First-principles data

amorphous 1:1:4 indium-gallium-zinc oxide, Zn atom (bonded to 4 O; to 5 O without the defect; 2.48 Å from the defect) at an O vacancy (charge +2; the missing O was bonded to 1 Ga and 3 Zn; nearest metals Ga at 1.8 Å, Zn at 2.0 Å, Zn at 2.3 Å, Zn at 2.5 Å and Ga at 2.9 Å)
functional: DFT-r2SCAN
remark: such values missed their lab check; a learned potential made the glass; the sign means little, as η is near 1
C_Q (e²qQ/h) of ⁶⁷Zn: -22.7 MHz
quadrupolar asymmetry parameter η_Q: 1

gallium zinc oxide (amorphous, 1 Ga per 5 Zn), Zn atom (bonded to 4 O; 3.49 Å from the defect) at an O vacancy holding two H (charge 0; as two H on metals; the missing O was bonded to 1 Ga and 3 Zn; nearest metals Zn at 1.6 Å, Ga at 2.0 Å, Zn at 2.2 Å, Zn at 2.3 Å and Ga at 3.3 Å)
functional: DFT-r2SCAN
remark: such values missed their lab check; a learned potential made the glass
C_Q (e²qQ/h) of ⁶⁷Zn: 20.8 MHz
quadrupolar asymmetry parameter η_Q: 0.60

gallium zinc oxide (amorphous, 1 Ga per 2 Zn), Zn atom (bonded to 5 O at 1.98 to 2.25 Å), defect-free, melt-quenched sample 6
functional: HSE06 on r2SCAN geometries
remark: such values missed their lab check; a learned potential made the glass
C_Q (e²qQ/h) of ⁶⁷Zn: 11.4 MHz

indium zinc oxide (amorphous, 1 In per 1 Zn), Zn atom (neighbours O at 1.92, 1.94 and 1.95 Å; H at 1.65 Å; nearest metal In at 2.90 Å; 1.65 Å from the defect) at an O vacancy holding one H (charge +1; as H on metal; the missing O was bonded to 3 In and 1 Zn; nearest metals Zn at 1.8 Å, In at 2.2 Å, In at 2.3 Å, In at 2.8 Å and In at 2.9 Å)
functional: HSE06 on r2SCAN geometries
remark: such values missed their lab check; a learned potential made the glass
C_Q (e²qQ/h) of ⁶⁷Zn: -12.3 MHz
quadrupolar asymmetry parameter η_Q: 0.52

amorphous In-Ga-Zn oxide (In:Ga:Zn = 2:1:3), Zn atom (bonded to 4 O; 3.81 Å from the defect) at two interstitial H from a split H2 (charge 0; as one H on metal and a hydroxyl; the metals nearest to either H are Zn at 1.7 Å, Zn at 1.8 Å, Zn at 2.2 Å, In at 2.6 Å and In at 2.8 Å)
functional: LAK on r2SCAN geometries
remark: such values missed their lab check; a learned potential made the glass
C_Q (e²qQ/h) of ⁶⁷Zn: 23.7 MHz

indium zinc oxide (amorphous, 2 In per 1 Zn), Zn atom (bonded to 4 O; 2.17 Å from the defect) at interstitial H (charge -1; as a hydroxyl; nearest metals Zn at 2.2 Å, In at 2.3 Å, In at 2.4 Å, In at 2.6 Å and Zn at 2.7 Å)
functional: HSE06 on r2SCAN geometries
remark: such values missed their lab check; a learned potential made the glass; it may ionize in a larger cell; metals trap two of the electrons, and in HSE06 such forms are almost never as stable as charge +1; includes a lasting rearrangement of the glass
C_Q (e²qQ/h) of ⁶⁷Zn: 26.6 MHz

amorphous 1:2:1 indium-gallium-zinc oxide, Zn atom (bonded to 5 O; 3.01 Å from the defect) at interstitial H (charge +1; as a hydroxyl; nearest metals Zn at 2.4 Å, Ga at 2.5 Å, In at 2.7 Å, Zn at 2.8 Å and Zn at 2.9 Å)
functional: LAK on r2SCAN geometries
remark: such values missed their lab check; a learned potential made the glass
C_Q (e²qQ/h) of ⁶⁷Zn: 28.8 MHz

amorphous 5:1:6 indium-gallium-zinc oxide, Zn atom (bonded to 4 O; to 5 O without the defect; 2.26 Å from the defect) at interstitial H (charge -1; as a hydroxyl; nearest metals Zn at 2.3 Å, In at 2.5 Å, Ga at 2.8 Å, In at 3.0 Å and Zn at 3.2 Å)
functional: DFT-r2SCAN
remark: such values missed their lab check; a learned potential made the glass; it may ionize in a larger cell; metals trap two of the electrons, and in HSE06 such forms are almost never as stable as charge +1; includes a lasting rearrangement of the glass
C_Q (e²qQ/h) of ⁶⁷Zn: 25.5 MHz
quadrupolar asymmetry parameter η_Q: 0.21

amorphous Ga-Zn oxide (Ga:Zn = 1:1), Zn atom (bonded to 5 O at 1.98 to 2.18 Å), defect-free, quenched sample 6
functional: HSE06 on r2SCAN geometries
remark: such values missed their lab check; a learned potential made the glass; the sign means little, as η is near 1
C_Q (e²qQ/h) of ⁶⁷Zn: -20.3 MHz

amorphous 1:3:2 indium-gallium-zinc oxide, Zn atom (bonded to 4 O; 3.75 Å from the defect) at an O vacancy holding one H (charge +1; as H on metal; the missing O was bonded to 2 In and 1 Ga; nearest metals In at 1.9 Å, In at 2.1 Å, Ga at 2.8 Å, Zn at 3.3 Å and Ga at 3.4 Å)
functional: DFT-r2SCAN
remark: such values missed their lab check; a learned potential made the glass
C_Q (e²qQ/h) of ⁶⁷Zn: 28.5 MHz
quadrupolar asymmetry parameter η_Q: 0.68

gallium zinc oxide (amorphous, 2 Ga per 1 Zn), Zn atom (with a share of the trapped electrons; neighbours O at 1.98, 2.08 and 2.16 Å; H at 2.02 Å; nearest metal Ga at 2.60 Å; 1.64 Å from the defect) at an O vacancy with one H 2.0 Å away (charge -1; as H on metal; the missing O was bonded to 2 Ga and 2 Zn; the metals nearest to the vacant site are Ga at 1.5 Å, Zn at 1.6 Å, Ga at 2.0 Å, Zn at 2.7 Å and Zn at 2.8 Å)
functional: LAK on r2SCAN geometries
remark: such values missed their lab check; a learned potential made the glass; metals trap two of the electrons
C_Q (e²qQ/h) of ⁶⁷Zn: -18.4 MHz
quadrupolar asymmetry parameter η_Q: 0.51

amorphous Ga-Zn oxide (Ga:Zn = 5:1), Zn atom (bonded to 4 O; 3.65 Å from the defect) at an O vacancy holding one H (charge +1; as H on metal; the missing O was bonded to 3 Ga; nearest metals Ga at 1.8 Å, Ga at 2.3 Å, Ga at 3.1 Å, Zn at 3.1 Å and Ga at 3.5 Å)
functional: DFT-r2SCAN
remark: such values missed their lab check; a learned potential made the glass
C_Q (e²qQ/h) of ⁶⁷Zn: 30.1 MHz
quadrupolar asymmetry parameter η_Q: 0.56

amorphous 2:1:2 indium-gallium-zinc oxide, Zn atom (bonded to 4 O; 2.95 Å from the defect) at interstitial H (charge +1; as a hydroxyl; nearest metals Ga at 2.4 Å, Zn at 2.4 Å, Ga at 2.9 Å, Zn at 3.0 Å and In at 3.3 Å)
functional: LAK on r2SCAN geometries
remark: such values missed their lab check; a learned potential made the glass
C_Q (e²qQ/h) of ⁶⁷Zn: 22.8 MHz

indium zinc oxide (amorphous, 1 In per 2 Zn), Zn atom (bonded to 4 O at 1.90 to 2.05 Å), defect-free, melt-quenched sample 5
functional: DFT-r2SCAN
remark: such values missed their lab check; a learned potential made the glass
C_Q (e²qQ/h) of ⁶⁷Zn: 26.2 MHz
quadrupolar asymmetry parameter η_Q: 0.42

indium zinc oxide (amorphous, 1 In per 3 Zn), Zn atom (bonded to 4 O; 3.71 Å from the defect) at an O vacancy (charge +2; the missing O was bonded to 1 In and 3 Zn; nearest metals Zn at 2.4 Å, In at 2.4 Å, Zn at 2.5 Å, Zn at 2.7 Å and Zn at 2.9 Å)
functional: LAK on r2SCAN geometries
remark: such values missed their lab check; a learned potential made the glass
C_Q (e²qQ/h) of ⁶⁷Zn: 17.0 MHz

amorphous 5:1:3 indium-gallium-zinc oxide, Zn atom (bonded to 5 O; 3.98 Å from the defect) at an O vacancy (charge +2; the missing O was bonded to 2 In and 2 Zn; nearest metals In at 2.1 Å, Zn at 2.2 Å, In at 2.6 Å, Zn at 2.8 Å and In at 3.4 Å)
functional: DFT-r2SCAN
remark: such values missed their lab check; a learned potential made the glass; the sign means little, as η is near 1
C_Q (e²qQ/h) of ⁶⁷Zn: -12.6 MHz
quadrupolar asymmetry parameter η_Q: 0.98

amorphous 1:4:1 indium-gallium-zinc oxide, Zn atom (bonded to 4 O at 1.92 to 2.24 Å), defect-free, melt-quenched sample 6
functional: HSE06 on r2SCAN geometries
remark: such values missed their lab check; a learned potential made the glass
C_Q (e²qQ/h) of ⁶⁷Zn: 47.8 MHz

amorphous 1:1:2 indium-gallium-zinc oxide, Zn atom (bonded to 4 O; 3.70 Å from the defect) at an O vacancy (charge 0; the missing O was bonded to 2 In, 1 Ga and 1 Zn; nearest metals Ga at 1.6 Å, In at 1.9 Å, Zn at 2.3 Å, In at 2.7 Å and Ga at 3.0 Å)
functional: HSE06 on r2SCAN geometries
remark: such values missed their lab check; a learned potential made the glass; includes a lasting rearrangement of the glass
C_Q (e²qQ/h) of ⁶⁷Zn: -15.8 MHz

amorphous InGaZnO4 with a low mass density of 5.53 g cm⁻³, Zn atom (bonded to 3 O; to 4 O without the defect; 1.69 Å from the defect) at an O vacancy with one H 2.7 Å away (charge -1; as H on metal; the missing O was bonded to 2 In and 1 Zn; the metals nearest to the vacant site are Zn at 1.7 Å, In at 1.7 Å, In at 2.3 Å, Zn at 3.2 Å and In at 3.3 Å)
functional: DFT-r2SCAN
remark: such values missed their lab check; a learned potential made the glass; metals trap two of the electrons, and in HSE06 such forms are almost never as stable as charge +1; the sign means little, as η is near 1
C_Q (e²qQ/h) of ⁶⁷Zn: -10.5 MHz
quadrupolar asymmetry parameter η_Q: 0.98

amorphous 3:1:1 indium-gallium-zinc oxide, Zn atom (bonded to 4 O at 1.82 to 2.00 Å), defect-free, melt-quenched sample 6
functional: DFT-r2SCAN
remark: such values missed their lab check; a learned potential made the glass
C_Q (e²qQ/h) of ⁶⁷Zn: -26.2 MHz
quadrupolar asymmetry parameter η_Q: 0.67

amorphous 3:1:2 indium-gallium-zinc oxide, Zn atom (bonded to 4 O and 1 H; to 4 O without the defect; 1.84 Å from the defect) at an O vacancy holding one H (charge -1; as H on metal; the missing O was bonded to 1 In and 2 Zn; nearest metals Zn at 1.8 Å, Zn at 2.0 Å, In at 2.1 Å, In at 3.3 Å and Ga at 3.4 Å)
functional: LAK on r2SCAN geometries
remark: such values missed their lab check; a learned potential made the glass; it may ionize in a larger cell; metals trap two of the electrons, and in HSE06 such forms are almost never as stable as charge +1
C_Q (e²qQ/h) of ⁶⁷Zn: -17.6 MHz

indium zinc oxide (amorphous, 1 In per 5 Zn), Zn atom (bonded to 4 O; 2.49 Å from the defect) at interstitial H (charge -1; as a hydroxyl; nearest metals Zn at 2.3 Å, Zn at 2.5 Å, Zn at 2.5 Å, Zn at 2.5 Å and In at 2.8 Å)
functional: HSE06 on r2SCAN geometries
remark: such values missed their lab check; a learned potential made the glass; it may ionize in a larger cell; metals trap two of the electrons, and in HSE06 such forms are almost never as stable as charge +1; includes a lasting rearrangement of the glass; the sign means little, as η is near 1
C_Q (e²qQ/h) of ⁶⁷Zn: 27.6 MHz

amorphous 1:3:6 indium-gallium-zinc oxide, Zn atom (bonded to 4 O; 3.84 Å from the defect) at interstitial H (charge -1; as H on metal; nearest metals Zn at 1.7 Å, Ga at 1.7 Å, Zn at 2.5 Å, Zn at 2.9 Å and Zn at 3.1 Å)
functional: LAK on r2SCAN geometries
remark: such values missed their lab check; a learned potential made the glass; usually not the lowest form at this charge; the sign means little, as η is near 1
C_Q (e²qQ/h) of ⁶⁷Zn: 18.4 MHz

indium zinc oxide (amorphous, 5 In per 1 Zn), Zn atom (bonded to 5 O; 2.88 Å from the defect) at an O vacancy (charge 0; the missing O was bonded to 3 In; nearest metals In at 1.5 Å, In at 1.9 Å, In at 2.7 Å, In at 2.8 Å and Zn at 2.9 Å)
functional: DFT-r2SCAN
remark: such values missed their lab check; a learned potential made the glass
C_Q (e²qQ/h) of ⁶⁷Zn: 17.4 MHz
quadrupolar asymmetry parameter η_Q: 0.81

amorphous 2:3:1 indium-gallium-zinc oxide, Zn atom (bonded to 4 O at 1.94 to 2.01 Å), defect-free, melt-quenched sample 8
functional: DFT-r2SCAN
remark: such values missed their lab check; a learned potential made the glass
C_Q (e²qQ/h) of ⁶⁷Zn: 14.9 MHz
quadrupolar asymmetry parameter η_Q: 0.87

amorphous In-Ga-Zn oxide (In:Ga:Zn = 4:1:1), Zn atom (bonded to 5 O at 2.00 to 2.20 Å), defect-free, quenched sample 6
functional: HSE06 on r2SCAN geometries
remark: such values missed their lab check; a learned potential made the glass
C_Q (e²qQ/h) of ⁶⁷Zn: -12.3 MHz